- film of SrSn(010) on Sr2TiO4(110): r²SCAN+rVV10 (remark: this method failed a lab check: work of separation) separation work 0.88 J/m²
- Ag2GeS3(100)/monoclinic HfO2(11-1) junction: r²SCAN+rVV10 with HSE06 band edges valence band discontinuity ΔE_v (positive if higher in Ag2GeS3) 2.21 eV, conduction band discontinuity ΔE_c (positive if higher in Ag2GeS3) -1.84 eV
- film of SrHfO3(010) on Ir(100): r²SCAN+rVV10 (remark: this method missed its lab check) out-of-plane static permittivity of the film's bulk crystal 29.0, high-frequency relative permittivity ε_∞ of the film's bulk crystal along the interface normal 4.09
- film of ZnSnAs2(100) on MgGeAs2(001): r²SCAN+rVV10 shortest interatomic distance across the interface 2.41 Å
- film of ZrAl3(101) on VS4(11-1): r²SCAN+rVV10 (remark: this method failed a lab check: work of separation) separation work 2.28 J/m²
- ScB2 on β-Ga2O3(100): DFT-r2SCAN interface energy per unit area -4.89 J/m²
- single-layer arsenene on a Mo(100) electrode: r²SCAN+rVV10 (remark: the sheet didn't stay whole) work of separation without relaxation 5.253 J/m², height of the monolayer above the substrate surface 1.666 Å, contact work function 3.913 eV, change in vacuum level upon adsorption of the 2D material 0.279 eV
- PtSn2 on AlN(0001): DFT-r2SCAN interface energy per unit area 1.87 J/m²
- Pd(111) on a hexagonal BN(0001) substrate: r²SCAN+rVV10 with HSE06 band edges (remark: this method failed a lab check: a barrier's change between two metals on one substrate) electron barrier height 3.01 eV, hole barrier height 2.51 eV
- Fd-3m LuIr2(100) on Im-3m Nb(100): r²SCAN+rVV10 separation work 5.15 J/m², shortest interatomic distance across the interface 2.56 Å, CPD 1.28 eV
- In0.5Al0.5As0.9375P0.0625/In0.75Al0.25As0.125P0.875 on InP(001): HSE06+SOC conduction band discontinuity ΔE_c (positive if higher in In0.75Al0.25As0.125P0.875) 0.028 eV, valence band discontinuity ΔE_v (positive if higher in In0.5Al0.5As0.9375P0.0625) 0.157 eV, calculated band gap E_g of In0.5Al0.5As0.9375P0.0625 1.471 eV, calculated band gap E_g of In0.75Al0.25As0.125P0.875 1.656 eV
- Te in place of Si at the interface of MoSi2(110) on Si(001), 1.12×10¹⁴ per cm²: DFT-HSE06 (remark: an idealized interface; the same calculation in r2SCAN failed its lab check) n-type SBH modulation by the interfacial dopant, relative to the undoped contact -0.47 eV
- film of Ta5B6(010) on IrO2(110): r²SCAN+rVV10 shortest interatomic distance across the interface 1.37 Å
- film of ZrH2(101) on SrS2(112): r²SCAN+rVV10 shortest interatomic distance across the interface 2.50 Å, interface dipole (ID) 0.77 eV
- WSi2 on F-terminated diamond(111): DFT-r2SCAN interface energy per unit area -3.13 J/m²
- ZnWO4(010) (wolframite type)–Au(001) interface: r²SCAN+rVV10 interfacial spacing d 2.37 Å
- Mg0.7Al0.3O1.15/4H-SiC: r²SCAN with hybrid band edges (remark: a learned potential made the glass) hole injection barrier 2.785 eV
- Fd-3m Fe3O4(111) on R-3m Ti5Al2C3(0001): r²SCAN+rVV10 separation work 4.47 J/m², shortest interatomic distance across the interface 1.89 Å, CPD 0.79 eV
- P63/mmc Pt2Si3(0001) on Cmcm YGe(111): r²SCAN+rVV10 separation work 2.37 J/m², shortest interatomic distance across the interface 2.41 Å, CPD 0.62 eV
- film of Si(100) on cubic HfO2(110): r²SCAN+rVV10 separation work 1.70 J/m², shortest interatomic distance across the interface 1.66 Å, interface dipole (ID) 2.13 eV
- amorphous HfSiO4 on GaN: DFT-r2SCAN (remark: a learned potential made the glass) density of the insulating layer 5.170 g cm⁻³, relative permittivity of the insulating film at optical frequencies 2.932
- HfO2(100) (polar orthorhombic hafnia structure)–Ni(111) interface: r²SCAN+rVV10 interfacial spacing d 1.64 Å
- film of TiN(100) on AlP(110): r²SCAN+rVV10 shortest interatomic distance across the interface 1.99 Å, interface dipole (ID) -1.90 eV
- film of Pt(100) on HfSe3(001): r²SCAN+rVV10 (remark: this method failed a lab check: work of separation) separation work 1.65 J/m²
- TiGe2 on In2AsP(001): DFT-r2SCAN interface energy per unit area 0.92 J/m²
- C segregated on the Si site at the C49-TiSi2(010)/Si(001) contact interface, 1.69 x 10^14 cm^-2: DFT-HSE06 (remark: another sort of site lies lower; the contact is strongly strained; a lone dopant may differ; an idealized interface; the same calculation in r2SCAN failed its lab check) interfacial segregation energy (Si bulk reference) -0.60 eV, E_interface − E_bulk(C49-TiSi2) of the dopant -0.71 eV, impurity energy difference between bulk C49-TiSi2 and bulk Si, E(C49-TiSi2) − E(Si) 0.11 eV
- Ni(111) on YOF(0001) (rhombohedral oxyfluoride structure): r²SCAN+rVV10 (remark: this method failed a lab check: a work of adhesion's change between two substrates) ideal work of separation (W_sep) 0.57 J/m², min(W_sep, 2γ_metal) 0.57 J/m², contact angle θ 140 deg
- R-3m NaYS2(0001) on R-3m CuInO2(01-12): r²SCAN+rVV10 separation work 0.46 J/m², shortest interatomic distance across the interface 2.14 Å, interface dipole (ID) -1.95 eV
- Ti2N(101) (anti-rutile type)–TiN(001) interface: r²SCAN+rVV10 ideal work of separation (W_sep) 2.78 J/m², min(W_sep, 2γ_metal) 2.78 J/m², contact angle θ 56 deg, interfacial spacing d 1.93 Å
- film of TmIn3(111) on Li3P(0001): r²SCAN+rVV10 (remark: this method failed a lab check: work of separation) separation work 0.60 J/m²
- film of NiB(010) on PmPo(100): r²SCAN+rVV10 separation work 1.75 J/m², shortest interatomic distance across the interface 2.75 Å, CPD 1.94 eV
- Tm(10-11) on an AlInN2(010) [wurtzite (10-10)] substrate: r²SCAN+rVV10 with HSE06 band edges (remark: this method failed a lab check: a barrier's change between two metals on one substrate; 4f levels left out) electron barrier height 0.11 eV, hole barrier height 2.40 eV